Calculated properties

gas-phase dissociation AlH(NHMe)⁺ → Al(NHMe) + H⁺; ωB97M-V//ωB97X-D3(BJ) (remark: not checked against measurements); 0 K dissociation energy 8.48 eV
the gas-phase dissociation TeH(OEt)⁺ → Te(OEt) + H⁺; ωB97M-V//ωB97X-D3(BJ) (remark: not checked against measurements); 0 K dissociation energy 7.84 eV
gas-phase dissociation GeEt3Cl⁻ → GeEt2Cl + C2H5⁻; ωB97M-V//ωB97X-D3(BJ) (remark: not checked against measurements; the ion is at best metastable; a dipole-bound anion wouldn't show in this basis); 0 K dissociation energy 3.16 eV
gas-phase dissociation RuCpH(CO)2⁺ → RuCp(CO)2 + H⁺; ωB97M-V//ωB97X-D3(BJ) (remark: not checked against measurements); 0 K dissociation energy 8.89 eV
gas-phase dissociation Si(CH2tBu)Cl3⁺ → SiCl3 + CH2tBu⁺ (rearranged); ωB97M-V//ωB97X-D3(BJ) (remark: not checked against measurements); 0 K dissociation energy 0.50 eV
gas-phase dissociation C6H5Br⁻ → Ph⁻ + Br, parent molecule: bromobenzene; ωB97M-V//ωB97X-D3(BJ) (remark: not checked against measurements); 0 K dissociation energy 2.39 eV
gas-phase dissociation SiH3(Me-amd)⁻ → SiH3⁻ + Me-amd, Me-amd: N,N'-dimethylacetamidinato; ωB97M-V//ωB97X-D3(BJ) (remark: not checked against measurements; the ion is at best metastable; a dipole-bound anion wouldn't show in this basis); 0 K dissociation energy 1.75 eV
gas-phase dissociation Ag(PH3)⁻ (in loosely held pieces) → Ag⁻ + PH3; ωB97M-V//ωB97X-D3(BJ) (remark: not checked against measurements); 0 K dissociation energy 0.14 eV
gas-phase dissociation disilazane⁺ → NSi2H6 + H⁺; ωB97M-V//ωB97X-D3(BJ) (remark: not checked against measurements); 0 K dissociation energy 8.86 eV
SiH₃⁻ + Si₂H₅ fragmentation channel of gas-phase Si₃H₈⁻; ωB97M-V//ωB97X-D3(BJ) (remark: not checked against measurements; the ion is at best metastable); 0 K dissociation energy 1.64 eV
gas-phase dissociation tfac⁺ (rearranged) → CH3C(O)CHCO⁺ + CF3, parent molecule: the neutral radical of the trifluoroacetylacetonato ligand; ωB97M-V//ωB97X-D3(BJ) (remark: not checked against measurements); 0 K dissociation energy 1.87 eV
gas-phase dissociation InMe(SiH3)⁺ → InMe + SiH3⁺; ωB97M-V//ωB97X-D3(BJ) (remark: not checked against measurements); 0 K dissociation energy 3.22 eV
O₂CH⁻ + Mg(O₂CH) fragmentation channel of gas-phase Mg(O₂CH)₂⁻; ωB97M-V//ωB97X-D3(BJ) (remark: not checked against measurements; the ion is at best metastable); 0 K dissociation energy 2.16 eV
the gas-phase dissociation BCl2(NCO)⁻ → BCl2⁻ + NCO; ωB97M-V//ωB97X-D3(BJ) (remark: not checked against measurements); 0 K dissociation energy 4.75 eV
MoO₂Cl⁺ formation from gaseous MoO₂ClI⁺ by neutral loss of I; ωB97M-V//ωB97X-D3(BJ) (remark: not checked against measurements; includes a large, rough spin-orbit shift); 0 K dissociation energy 2.05 eV
gas-phase dissociation AlMe3(C2H4)⁻ → AlMe3⁻ + C2H4; ωB97M-V//ωB97X-D3(BJ) (remark: not checked against measurements); 0 K dissociation energy 1.06 eV